Calculated properties

Task: estimate the r2SCAN result for Ba2PtZn6 [P-3m1, #164].
Answer: reflectance (450 nm) 59 %, reflectance (550 nm) 64 %, reflectance (633 nm) 63 % and reflectance (650 nm) 64 %

Task: estimate the r2SCAN result for CuPtAsSe2 [Cmc21, #36].
Answer: reflectance (450 nm) 42 %, reflectance (550 nm) 45 %, reflectance (633 nm) 47 % and reflectance (650 nm) 48 %

Q: What does r2SCAN give for Y3RuAl3 [C2/m]?
A: The reflectance (450 nm) is 49 %, the reflectance (550 nm) is 51 %, the reflectance (633 nm) is 52 % and the reflectance (650 nm) is 53 %.

Task: estimate the r2SCAN result for Sc3Mg2Cu3 [Immm, #71].
Answer: reflectance (450 nm) 42 %, reflectance (550 nm) 56 %, reflectance (633 nm) 62 % and reflectance (650 nm) 63 %